Simulation summary

CH₃CCH on the (110) surface of tungsten by detailed balance with unit sticking on rev-vdW-DF2 (remark: this method missed its lab check on binding energies) => log10 k_des(200 °C) in s⁻¹ -28.8, log10 k_des(300 °C) in s⁻¹ -20.7, log10 k_des(400 °C) in s⁻¹ -15.0
gaseous SnH2(NMe2)2, name: bis(dimethylamido)dihydridotin by ωB97M-V//ωB97X-D3(BJ) (remark: not checked against measurements) => IE_v 7.91 eV, adiabatic ionisation potential (AIP) 7.21 eV
uncovered Rh(111) surface, reaction MoF6 → MoF5* + F* (dissociative adsorption), lateral cell area of 0.99 nm² by RPBE//r2SCAN+rVV10 (remark: not checked against measurements; its electronic state is in doubt; r2SCAN+rVV10's magnetism here may be an artefact) => precursor-state adsorption energy before reaction (negative = bound) 0.03 eV, reaction energy from separated reactants to product 1.09 eV, E_rxn at the most stable site found (product vs. separated reactants) 1.00 eV
Ir [#225], freestanding [111]-oriented nanowire, 1.22 nm in diameter,, 55 atoms per period by PBEsol on rescaled r2SCAN geometries => N(E_F) 1.19 states/(eV atom)
Al atom occupying an W site in amorphous W₃₉Si₂₃N₃₈, average over sites by r²SCAN (remark: a learned potential made the glass) => Bader partial charge of aluminum 2.04 e, volume enclosed by the zero-flux surfaces around Al 6.3 Å^3, m_Al 0.0 μB, distance from Al to its nearest neighbor 1.93 Å
wurtzite AlN doped with 8.33% B on the cation sites, 0 GPa, Al₄₄B₄N₄₈ quasirandom supercell, single configuration by DFT-LDA (remark: the same calculation in r2SCAN+rVV10 missed its lab check) => squared thickness-mode coupling factor k_t² 6.9 %
Ag [#225], freestanding [100]-oriented nanowire, 0.87 nm in diameter,, periodic cell of 14 atoms, current parallel to the wire, at 300 K by RPBE on rescaled r2SCAN geometries (remark: not checked against measurements) => ballistic conductance G with a rigid -0.2 eV shift of the Fermi level 4.07 G₀, ballistic conductance G with a rigid -0.1 eV shift of the Fermi level 5.16 G₀, ballistic conductance G with a rigid +0.1 eV shift of the Fermi level 7.91 G₀, ballistic conductance G with a rigid +0.2 eV shift of the Fermi level 7.71 G₀
single F-for-O substitution in amorphous-phase InGaZnO₄, O site, first coordination shell in the undefected structure: 2 Ga (1.85, 1.86 Å) + 1 Zn (2.11 Å) by r²SCAN (remark: a learned potential made the glass; not checked against measurements; one site in one model; includes a lasting rearrangement of the glass) => (+1/-1) charge transition level below the CBM -0.19 eV
dissociation of adsorbed CH₃NCH into CH₂NCH* and H* on Al-terminated θ-CuAl₂(001) by r2SCAN+rVV10//rev-vdW-DF2 (remark: the same calculation in rev-vdW-DF2 missed its lab check) => activation barrier relative to the adsorbed reactant 0.96 eV
the reaction SiCl3CH3* → SiCl2CH3* + Cl* on Si-terminated IrSi(011) (axes b < a < c) by r2SCAN+rVV10//rev-vdW-DF2 (remark: the same calculation in rev-vdW-DF2 missed its lab check; further bonds break past the saddle) => activation barrier relative to the adsorbed reactant 0.71 eV, transition-state energy relative to the gas-phase reactant 0.14 eV
a single Mo adatom at a close-packed step, with Si in every second site of its edge, of Mo(110) by transition-state theory on RPBE with r2SCAN+rVV10's prefactor (remark: the same calculation in r2SCAN+rVV10 missed its lab check on barriers; the adatom is metastable, as it's lower once it enters or rearranges the surface; the added element's arrangement is assumed) => hopping rate per path along the step edge, at its foot, at 25 °C 11 s⁻¹, hopping rate per path along the step edge, at its foot, at 100 °C 2100 s⁻¹, hopping rate per path along the step edge, at its foot, at 250 °C 870000 s⁻¹, hopping rate per path along the step edge, at its foot, at 400 °C 2.4e+07 s⁻¹
4-atom antimony nucleus on the clean monoclinic HfO₂(1̄11) surface, lowest-lying isomer found, unreacted with the support by rev-vdW-DF2 (remark: the same calculation in r2SCAN+rVV10 missed its lab check) => energy gain per atom on clustering of isolated adatoms (positive if clustering is favorable) 1.38 eV, dissociation energy for loss of one atom as an isolated adatom 1.77 eV, average binding energy per atom of the supported cluster, free-atom reference (positive = bound) 2.63 eV, fragmentation energy, N → 2 + 2 atoms, both fragments adsorbed 1.52 eV
polar o-ZrO₂ with 6.25% of the cations replaced by Ce, ε_biax = +3%, (001) film, one Zr₃₀Ce₂O₆₄ SQS, monodomain, axes: 1 long, 3 along P (P = 0 in fluorite) by r²SCAN (remark: not checked against measurements) => second-order elastic constant C11 90 GPa, second-order elastic constant C22 321 GPa, second-order elastic constant C33 318 GPa, second-order elastic constant C23 95 GPa, second-order elastic constant C13 22 GPa, second-order elastic constant C12 2 GPa
Ge-Ge scission by HF₂⁻(aq) (Ge model cluster: GeH(OH)₂-GeH₃), 3 extra explicit H2O, [etchant] = 1 M, associative pathway by ωB97M-V/SMD//B3LYP-D4 (remark: this method missed its lab check; the change with temperature is unreliable; ωB97M-V's barriers for Ge and SiGe are far above those from measured etch rates) => effective activation Gibbs energy at 80 °C (maximum rise above the lowest preceding minimum, reactants included) 131.5 kJ mol⁻¹, log10 k (Eyring, per bond, k in s⁻¹, 80 °C, 1 M etchant) -6.6
H segregant at the coincidence interface between Rh(111) and β-Si₃N₄(0001), interfacial solute density of one atom per 1.56 nm², 25:3 surface cells in coincidence at 30°, Si₃N₄ side strained by 2% and 2% by RPBE (remark: not checked against measurements; an idealized interface, with no sites tried inside the Si3N4) => segregation energy at the most stable site, relative to an interstitial site in bulk Rh (negative = favorable segregation) -0.76 eV
gaseous CH2CCHC(CH2)OH, partial pressure 10 Pa in 100 Pa of N₂ by unimolecular rate theory on CCSD(T)//PBE0-D3(BJ) (remark: the same calculation in ωB97M-V missed its lab check on main-group rates; faster routes may be missing) => common logarithm of the total one-step unimolecular decomposition rate constant, in s⁻¹, at 100 °C -29.2, common logarithm of the total one-step unimolecular decomposition rate constant, in s⁻¹, at 200 °C -20.2, common logarithm of the total one-step unimolecular decomposition rate constant, in s⁻¹, at 300 °C -14.2, common logarithm of the total one-step unimolecular decomposition rate constant, in s⁻¹, at 400 °C -9.8, temperature at which the overall one-step unimolecular dissociation rate reaches 0.01 s⁻¹ 675 °C